[GGA-PBEsol] YRhAu2 [#123]: elastic constant C33 = 209.5 GPa, elastic constant C44 = 82.88 GPa, Voigt-Reuss-Hill Poisson ratio ν_VRH = 0.349, v_L (polycrystal) = 3.996 km/s, polycrystalline shear wave velocity = 1.926 km/s, θ_D from the mean sound velocity = 247.8 K
[PET-MAD-S 1.6 (machine-learned potential)] GaAlSb2 [#122]: formation energy = -0.2 eV per atom
[HSE] LaPd2GeSi [I4mm]: formation energy = -1.0 eV per atom
[HSEsol] TaNbCu3Al3 [P4mm]: elastic constant C33 = 212.4 GPa, elastic constant C44 = 76.52 GPa, Voigt-Reuss-Hill Poisson ratio ν_VRH = 0.294, v_L (polycrystal) = 5.600 km/s, polycrystalline shear wave velocity = 3.026 km/s, θ_D from the mean sound velocity = 412.9 K
[LDA] InSnS3 [#162]: cell volume per atom = 23 Å^3/atom
[MGGAC] BaLaMnO4 [I4mm]: density of electronic states g(E) within roughly 0.2 eV on either side of the Fermi level = 0.135 states/eV per atom, spin polarization around the Fermi energy = 100 %, max. atomic spin moment m_s = 3.777 Bohr magnetons
[r²SCAN] Ni4CuAgAl2 [Cmmm]: density of electronic states g(E) within roughly 0.4 eV on either side of the Fermi level = 0.396 states/eV per atom, maximum zone-centre phonon frequency ω_max of the modelled cell = 331.5 cm^-1, formation energy referenced to the I4/mmm phases of Ni2CuAl and Ni2AgAl = 11.10 meV/atom
[HSE] W2GaP [P4mm]: formation energy = -0.1 eV per atom
[HSE] TaNb2TiN4 [#156]: computed band gap = 0.0 eV
[optB88-vdW] ZrInSi2 [P4/mmm], on the lattice of ZrInAl2: computed band gap = 0.0 eV
[PBE0-1/3] Cd2Hg4Te3SSe2 [#1] (remark: doubtful: it includes the strain energy of another functional's geometry): formation energy referenced to the Cmc21 phases of CdHg2S2Se and CdHg2Te2Se = 9.366 meV/atom
[r2SCAN+rVV10] Cs2SrMnI5Br [#107]: formation energy = -1.8 eV per atom
[MACE-MPA-0 (machine-learned potential)] RbFeF6 [#166] (remark: doubtful: it relaxed to a cell whose proportions differ from the given one's by over 8%; without LO-TO splitting): highest optical phonon frequency at Γ = 512 cm^-1
[GGA-PBEsol] LaTe2 [C2/m], +1.5% uniaxial strain along [100], other dimensions held (remark: doubtful): low-frequency dielectric constant = 26
[TM] LaCuAs2 [#166]: cell volume per atom = 20 Å^3/atom
[GGA-PBEsol] Ga2NAs [#156], (0001)-plane biaxial strain: +1%: density of electronic states g(E) within roughly 0.2 eV on either side of the Fermi level = 0.137 states/eV per atom, direction-averaged Drude plasma frequency = 2.502 eV, ab-plane unscreened plasma frequency = 2.768 eV, c-axis unscreened plasma energy = 1.861 eV, directionally averaged resistivity–mean free path product = 44.50 10⁻¹⁶ Ω m², basal-plane resistivity scaling figure of merit (ρ_0λ) = 36.19 10⁻¹⁶ Ω m²
[HSE] ZnSiPAs [#24]: unit cell dimension a = 5.491 Å, unit-cell parameter b = 5.536 Å, c lattice constant = 10.70 Å, density = 4.070 g/cc, mean distance to the closest neighbouring atom = 2.321 Å
[GGA-PBEsol] BiInS3 [#11], (010)-plane biaxial strain: -1.6% (remark: without LO-TO splitting): highest optical phonon frequency at Γ = 310 cm^-1
[GGA-PBEsol] CaRh3InGe [P-6m2]: wavenumber of the lowest-lying optical phonon at the Brillouin zone centre (negative if imaginary) = -28.41 cm^-1
[LDA] CrB-type ScSi [Cmcm], -2% uniaxial strain along [010] (remark: without LO-TO splitting): highest optical phonon frequency at Γ = 411 cm^-1
[r²SCAN] InSbV2O8 [P2], on the lattice of BiSbV2O8: computed band gap = 2.0 eV
[GGA-PBEsol] AgZr3 [P-6m2]: density of electronic states g(E) within roughly 0.2 eV on either side of the Fermi level = 1.053 states/eV per atom, average v_F = 3.288 10⁵ m/s, direction-averaged Drude plasma frequency = 4.411 eV, ab-plane unscreened plasma frequency = 4.158 eV, c-axis unscreened plasma energy = 4.879 eV, directionally averaged resistivity–mean free path product = 10.97 10⁻¹⁶ Ω m²
[GGA-PBEsol] Mg4RhCu [#97]: wavenumber of the lowest-lying optical phonon at the Brillouin zone centre (negative if imaginary) = 105.8 cm^-1
[GGA-PBEsol] Ni5Pb [#155]: elastic constant C13 = 125.8 GPa, elastic constant C33 = 297.4 GPa, elastic constant C44 = 48.79 GPa, max. atomic spin moment m_s = 0.159 Bohr magnetons, Voigt-Reuss-Hill Poisson ratio ν_VRH = 0.358, v_L (polycrystal) = 4.812 km/s